## an O vacancy near the interface of GeO2 on Ge(001), 0.9 Å into the amorphous GeO2 from interface 2, at a site bonded to 2 Ge
HISS results
remark: one site in one model; a metastable level in HSE06; the same calculation in HSE06 missed its lab check
energy of the +2/+1 charge transition level above the valence-band maximum of germanium: 0.04 eV